Calculated properties

## WMoTe$_{4}$ [C2/m, No. 12], -0.75% uniaxial strain parallel to [010]
HSE06@PBE results
theoretical band gap: 1.14 eV